Simulation summary

Calculations on the reaction HfCl4 → HfCl3* + Cl* at a full inhibitor layer of 1-octanethiol (bound by OctSH → C8H17S* + ½ H2; 6.1 per nm²), less one molecule per cell, on clean (110) facet of W (at a gas pressure of 10 Pa, in a 1.48 nm² simulation cell) with transition-state theory on rev-vdW-DF2//r2SCAN+rVV10 (remark: not checked against measurements; from a constrained structure, not a true saddle; the inhibitors move aside, over an unknown barrier; the top may be a constrained point on the way into the layer; with estimated vibrations) yield an Arrhenius E_a of the reaction from the adsorbed state at 250 °C of 1.24 eV, a log k (base 10, k in s⁻¹) for the surface reaction from the adsorbed state at 250 °C of 0.1, a log k_b (base 10, backward reaction, s⁻¹) at 250 °C of 2.3 and a log10 of the forward turnover frequency in s⁻¹ at 250 °C, neglecting the reverse reaction of -11.2.

Calculations on butylsilane adsorbed on amorphous HfO₂ film surface with an areal OH density of 6.7/nm² (at a gas pressure of 10 Pa, in a 1.19 nm² simulation cell) with transition-state theory on r2SCAN+rVV10 (remark: not checked against measurements; one patch of a glass that a learned potential made) yield a log10 of the equilibrium site occupancy (fraction of sites) by the intact molecule at 250 °C, neglecting reactions of -5.8.

With r2SCAN+rVV10, we obtain for the reaction C3H9Si* + H2 → C3H10Si + H* at a full inhibitor layer of (diethylamino)trimethylsilane (bound by SiMe3(NEt2) → C4H10N* + SiC3H9*; 1.3 per nm²) on clean (110) facet of Mo (1.54 nm² periodic slab model) (remark: this method missed its lab check on layers' densities and losses; a barrierless path may exist; a lower path may exist; the saddle may be that of another motion) an activation barrier from the adsorbed state of 0.74 eV and an apparent activation energy relative to the separated reactants of 0.49 eV.

With r2SCAN+rVV10, we obtain for the reaction CCTBA → Co2(CO)5(C6H10)* + CO* (CCTBA = dicobalt hexacarbonyl tert-butylacetylene) at a full inhibitor layer of aniline (bound by aniline → C6H6N* + ½ H2; 5.4 per nm²) on clean (111) facet of Cu (1.48 nm² periodic slab model) (remark: not checked against measurements; a product has no bond to the surface, and might desorb; a surface atom is drawn up, over an unknown barrier) a reaction energy with the products still adsorbed, referenced to the separated reactants of 1.41 eV.

Calculations on the reaction Ru(chd)(CO)2* + H2 → Ru(chd)(CO)(H2)* + CO on β-Si3N4(0001) with 6.0 OH and 6.0 NH per nm², carrying the product of Ru(chd)(CO)3 → Ru(chd)(CO)2* + CO (at a gas pressure of 10 Pa, in a 1.50 nm² simulation cell) with transition-state theory on r2SCAN+rVV10 (remark: not checked against measurements; the reference surface relaxed to a lower form; the slab has a lower form; with estimated vibrations) yield a log10 of the pre-exponential factor for the reaction from the adsorbed state in s⁻¹ at 250 °C of 11.0 and a log k (base 10, k in s⁻¹) for the surface reaction from the adsorbed state at 250 °C of -4.8.

With transition-state theory on optB88-vdW//r2SCAN+rVV10, we obtain for the reaction [C5H7O2]* + RuCpEt(CO)2 → [C5H7O2]Ru(C5H5)Et(CO)* + CO (RuCpEt(CO)2 = dicarbonyl(cyclopentadienyl)(ethyl)ruthenium) at a full inhibitor layer of acetylacetone (enol) (bound by Hacac → C5H7O2* + ½ H2; 3.4 per nm²), less one molecule per cell, on bare TiN(100) surface (at a gas pressure of 10 Pa, in a 1.78 nm² simulation cell) (remark: not checked against measurements; from a constrained structure, not a true saddle; its electronic state is in doubt; other bonds change too; with estimated vibrations) a log k (base 10, k in s⁻¹) for the surface reaction from the adsorbed state at 250 °C of -17.6.

Calculations on HfCl4 adsorbed on a full inhibitor layer of (dimethylamino)trimethylsilane (bound by SiMe3(NMe2) → SiC5H14N* + ½ H2; 2.0 per nm²), less one molecule per cell, on uncovered t-W₂N(001), β-Mo₂N prototype (1.46 nm² periodic slab model) with r2SCAN+rVV10 (remark: its electronic state is in doubt; the slab has a lower form) yield a d(Cl_ads–W_surf), shortest of 2.48 Å, a d(Hf_ads–W_surf), shortest of 3.00 Å, a precursor Hf height above the top non-hydrogen atom of the undisturbed layer of -2.7 Å and a Q_Bader(adsorbate) of -0.73 e.

Calculations on the reaction HfCl4 → HfCl4* (between the inhibitors) at a full inhibitor layer of (dimethylamino)trimethylsilane (bound by SiMe3(NMe2) → SiC5H14N* + ½ H2; 2.2 per nm²) on clean (101̄0) facet of Ru (0.92 nm² periodic slab model) with optB88-vdW//r2SCAN+rVV10 (remark: not checked against measurements; its electronic state is in doubt; r2SCAN+rVV10's magnetism here may be an artefact) yield a reaction energy with the products still adsorbed, referenced to the separated reactants of -2.13 eV.